DFT results

| compound | space group | system | method | remark | E<sub>surf</sub> [J m⁻²] | experimental value |
|---|---|---|---|---|---|---|
| ReTe2 | Pa-3 | (001) surface, 6.5 Å film | r2SCAN | - | 0.35 | - |
| Ru<sub>2</sub>IrCo<sub>4</sub> | R3m | (11-20) slab, 3.9 Å thick | vdW-DF-C09 | doubtful: it includes the strain energy of another functional's geometry | 3.37 | - |
| LuCu<sub>2</sub>Si<sub>2</sub> | I4/mmm | (100) slab, 5.8 Å thick | r2SCAN | - | 1.82 | - |
| LaNbO<sub>4</sub> (lanthanum niobate) | I4<sub>1</sub>/a | (101) slab, 9.7 Å thick | HSE06 | - | 0.92 | - |
| Sc<sub>4</sub>GeS<sub>3</sub> | I4/mmm | (100) slab, 5.2 Å thick | HSE06 | doubtful: it includes the strain energy of another functional's geometry | 0.65 | - |
| Ti<sub>2</sub>MoPd | Fm-3m | (110) slab, 8.8 Å thick | HSE12s | doubtful: it includes the strain energy of another functional's geometry | 2.43 | - |
| Fr<sub>2</sub>PdH<sub>6</sub> | Fm-3m | (110) slab, 9.6 Å thick | PBEsol | - | 0.16 | - |
| rock salt indium arsenide | Fm-3m | (110) slab, 16.0 Å thick | r2SCAN+SOC | - | 0.59 | InAs (F-43m): surface energy 0.43 J/m² (single crystal, (110) face, indentation) |
| SrMgLaIn | F-43m | (110) slab, 14.0 Å thick | HSE03 | doubtful: it includes the strain energy of another functional's geometry | 0.64 | - |
| NiCuSb<sub>2</sub> | P-3m1 | (10-10) slab, 7.0 Å thick | PET-MAD-S 1.6 (machine-learned potential) | - | 0.72 | - |
| MnFe<sub>2</sub>Ni | P4mm | (110) slab, 5.2 Å thick | MEAM (force field) | - | 2.06 | - |
| TiCuSn4 | P4/mcc | (101) surface, 6.3 Å film | MACE-MPA-0 (machine-learned potential) | - | 0.59 | - |